Calculated properties

r²SCAN+U+rVV10 run on Co2B6O9ClF2(NO3) (R-3) (remark: the magnetic order is undecided) finished: magnetization M = 0.2 μ_B/atom
HSE06 run on Mn₂CrS₃ (C2/c, #15) finished: calculated smallest valence-to-conduction band separation at the same k-point = 2.19 eV, D_calc = 4.10 g/cm^3
r2SCAN run on NaHf₂BO₆ (P2₁/c, #14) finished: magnetization M = 0.0 μ_B/atom
PBEsol run on Hf₃O (R-3c, #167), (11-26)-oriented surface finished: surface energy = 2.2 J/m2
r2SCAN run on LaMgInTe₄ (I-4, #82) finished: r2SCAN high-frequency relative permittivity = 9.14
r2SCAN run on theta-CuGa2 (P4/mmm) finished: D_calc = 7.40 g/cm^3, energy above the lowest-energy combination of other phases = 20 meV atom⁻¹, cohesive energy per atom = 3.27 eV/atom, total density of states (TDOS) at EF = 0.23 per eV per atom
r2SCAN run on GaRuO₄ (I-4m2, #119) finished: calculated smallest valence-to-conduction band separation at the same k-point = 0.82 eV
r2SCAN run on CsLiMgBr₄ (P6₃, #173) finished: D_calc = 3.05 g/cm^3, cohesive energy per atom = 3.13 eV/atom
r2SCAN run on Si10B11 (P-1), no spin finished: formation energy from the elements = 0.1 eV/atom
r2SCAN run on SrSn2Se5 (P63/mcm) finished: D_calc = 5.16 g/cm^3, energy above the lowest-energy combination of other phases = 294 meV atom⁻¹, cohesive energy per atom = 3.24 eV/atom, total density of states (TDOS) at EF = 0.58 per eV per atom
r2SCAN run on Mg₆HgO₈ (Fm-3m, #225) finished: volume per atom = 10 Å³/atom
r2SCAN run on Sc₄B₃Bi (P-6m2, #187) finished: formation energy from the elements = -0.7 eV/atom
r²SCAN+U run on Mn₅SiO₁₂ (C2/m, #12) finished: D_calc = 5.07 g/cm^3, energy above the lowest-energy combination of other phases = 31 meV atom⁻¹
r²SCAN+U run on CuCdO2 (I4/mcm) finished: shear modulus G = 34 GPa, Young's modulus E = 93 GPa
r2SCAN run on Cs₂HgO₂ (I4/mmm, #139) finished: magnetization M = 0.0 μ_B/atom
r2SCAN run on Ba₃SrTi₂Re₂O₁₂ (Pn-3m, #224) finished: formation energy from the elements = -2.9 eV/atom
r2SCAN run on SrCo₂NbN₃ (Cmc2₁, #36) finished: magnetization M = 0.0 μ_B/atom
r²SCAN+U run on Ba₃Ni₂O₅ (Cmcm, #63) finished: calculated smallest valence-to-conduction band separation at the same k-point = 1.80 eV
vdW-DF-cx run on TlSbSeS (P21/m) finished: D_calc = 6.77 g/cm^3, energy above the lowest-energy combination of other phases = 20 meV atom⁻¹
r2SCAN run on BaSrBr4 (P21/m) finished: magnetization M = 0.0 μ_B/atom
r2SCAN run on Ga₅RuO₄ (C2/m, #12) finished: volume per atom = 12 Å³/atom
r²SCAN+rVV10 run on NiScSe (P2/m, #10) finished: volume per atom = 18 Å³/atom
r2SCAN run on Na₂NiTi₆N₉ (C2/m, #12) finished: volume per atom = 11 Å³/atom
r²SCAN+rVV10 run on Cr₂SnTe₅ (P2₁/m, #11) (remark: the magnetic order is undecided) finished: magnetization M = 0.2 μ_B/atom